1. BaSr₂SiO₅ (I4/mcm): r2SCAN+U ΔSCF, scaled to measurement estimated energy of Ce³⁺'s lowest 4f-5d absorption 2.86 eV
2. B₃S₃F₃ (P6₃/m): optB86b-vdW magnetic moment 0.0 μB/atom
3. W3TeS5 (R3m): HSE06 calculated band gap 0.8 eV
4. Ba₁₇HgSb₆(BO₃)₆ (P31m): HSEsol magnetic moment 0.0 μB/atom
5. Co₃OsIr₂ (Amm2): r2SCAN magnetic moment 0.9 μB/atom
6. cubic perovskite RbPaO₃ (210) surface: r2SCAN+rVV10 surface energy 1.3 J/m2
7. Pd₃Pt₃GeSb₂ (11-21) surface (P-62m), slab: large: the study of adsorption in BEEF-vdW (on RPBE's structures) spread of the adsorption energy of O over BEEF-vdW's ensemble 0.27 eV, spread of the adsorption energy of OH over BEEF-vdW's ensemble 0.29 eV, spread of the adsorption energy of O less that of OH over BEEF-vdW's ensemble 0.09 eV
8. Mg₄GeBiI (P-3m1): r2SCAN+rVV10 magnetic moment 0.0 μB/atom